Simulation summary

* Hg₂Zn₂Se₂TeS [R3m]: PBEsol+D3(BJ) (remark: doubtful: the cell and its end members may not have kept one structure) HgZnSeTe–HgZnSeS mixing energy (R3m endmembers as reference) 18.08 meV/atom